Calculated properties

The (100) surface plane of Zr$_{4}$TaC$_{4}$ [I4/m, No. 87] (10.9 Å thin film) was studied in DFT-PBEsol, where its surface energy equals 2.49 J/m2.
The (10$\bar{1}$0) surface plane of HfZrSn [P$\bar{6}$2m, No. 189] (13.3 Å thin film) was studied in PET-OMat-S (machine-learned potential), where its surface energy equals 1.65 J/m2.
Within MACE-MPA-0 (machine-learned potential), the (110) surface of SrCd2 [Imma] (4.3 Å film) is found to have a surface energy of 0.58 J/m2.
Within EAM (force field), the (101) surface plane of NiAu$_{4}$Cu$_{5}$ [P4/mmm, No. 123] (11.0 Å thin film) is found to have a surface energy of 1.53 J/m2.
Within DFT-PBEsol, the (010) surface of ZnSnO3 [Pnc2] (3.9 Å film) is found to have a surface energy of 1.25 J/m2.
The (10$\bar{1}$0) surface plane of GdCuIn [P$\bar{6}$2m, No. 189] (19.2 Å thin film) was studied in DFT-PBEsol, where its surface energy equals 1.41 J/m2.
The (10$\bar{1}$1) surface plane of Sr$_{2}$Ca$_{2}$Zn$_{3}$ [R$\bar{3}$m, No. 166] (8.9 Å thin film) was studied in DFT-HSE06 (remark: doubtful: it includes the strain energy of another functional's geometry), where its surface energy equals 0.58 J/m2.
The (110) surface plane of Sc$_{3}$PdNi$_{2}$ [P4/mmm, No. 123] (8.9 Å thin film) was studied in DFT-r2SCAN, where its surface energy equals 1.36 J/m2.
The (001) surface plane of OsBiSe [P2$_{1}$/c, No. 14] (12.0 Å thin film) was studied in HISS (remark: doubtful: the run may have ended in a false, metastable or unconverged electronic or spin state), where its surface energy equals 1.35 J/m2.
Within MACE-MPA-0 (machine-learned potential), the (100) surface plane of In$_{8}$Sn$_{3}$ [C2/m, No. 12] (10.2 Å thin film) is found to have a surface energy of 0.33 J/m2.
The (101) surface plane of Sc$_{3}$RhAu$_{2}$ [P4/mmm, No. 123] (9.4 Å thin film) was studied in vdW-DF3-opt2 (remark: doubtful: it includes the strain energy of another functional's geometry), where its surface energy equals 1.67 J/m2.
The (10-10) surface of NiCu2 [P-3m1] (10.8 Å film) was studied in HSE12s (remark: doubtful: it includes the strain energy of another functional's geometry), where its surface energy equals 1.61 J/m2.
The (110) surface of Au4Al3 [I4/mmm] (9.8 Å film) was studied in SCAN+rVV10 (remark: doubtful: it includes the strain energy of another functional's geometry), where its surface energy equals 0.99 J/m2.
Within DFT-PBEsol, the (100) surface plane of YTiGe [I4/mmm, No. 139] (4.0 Å thin film) is found to have a surface energy of 1.61 J/m2.
Within DFT-PBEsol, the (010) surface plane of AuNi$_{3}$Sn$_{3}$ [Cm, No. 8] (10.0 Å thin film) is found to have a surface energy of 1.32 J/m2.
Within PET-OMAD-S (machine-learned potential), the (100) surface of Ga5NP4 [Imm2] (3.7 Å film) is found to have a surface energy of 0.67 J/m2.
Within DFT-HSE06, the (001) surface of AmI2 [P21/c] (11.4 Å film) (remark: doubtful: it includes the strain energy of another functional's geometry) is found to have a surface energy of 0.26 J/m2.
Within DFT (LDA), the (0001) surface plane of Fe$_{2}$Co$_{2}$Al [R$\bar{3}$m, No. 166] (12.4 Å thin film) (remark: doubtful: it includes the strain energy of another functional's geometry) is found to have a surface energy of 2.96 J/m2.
The (110) surface plane of Sc$_{6}$N$_{5}$ [C2/m, No. 12] (13.6 Å thin film) was studied in DFT-HSE06 (remark: doubtful: it includes the strain energy of another functional's geometry), where its surface energy equals 2.22 J/m2.
The (110) surface plane of RuIr$_{3}$ [P4/mmm, No. 123] (3.8 Å thin film) was studied in HISS (remark: doubtful: it includes the strain energy of another functional's geometry), where its surface energy equals 3.65 J/m2.
Within SevenNet-l3i5 (machine-learned potential), the (110) surface plane of NbRuCu [I4mm, No. 107] (4.6 Å thin film) is found to have a surface energy of 1.79 J/m2.
Within DFT-HSE06, the (11$\bar{2}$0) surface plane of Pd$_{2}$Cu$_{7}$ [P$\bar{3}$1m, No. 162] (9.0 Å thin film) (remark: doubtful: it includes the strain energy of another functional's geometry) is found to have a surface energy of 1.44 J/m2.
Within HSE12, the (100) surface plane of Pd$_{3}$Au$_{3}$Cu$_{2}$ [Immm, No. 71] (7.8 Å thin film) (remark: doubtful: it includes the strain energy of another functional's geometry) is found to have a surface energy of 1.37 J/m2.
Within DFT-r2SCAN, the (010) surface of LiC2HO2 [P-1] (9.4 Å film) is found to have a surface energy of 0.33 J/m2.